Simulation summary

Bi₂O₂Se (I4/mmm, no. 139), (100) facet, 5.8 Å thick layer; r2SCAN meta-GGA (remark: doubtful: it includes the strain energy of another functional's geometry); γ_surf 0.86 J m⁻²
TiNbGe₂Si₂ (C2, no. 5), (100) facet, 8.6 Å thick layer; GGA-PBE; nearest-neighbor distance averaged over all atoms 2.556 angstrom; vertical distance between the film's topmost and bottommost nuclei 6.861 angstrom; smallest interatomic separation 2.430 angstrom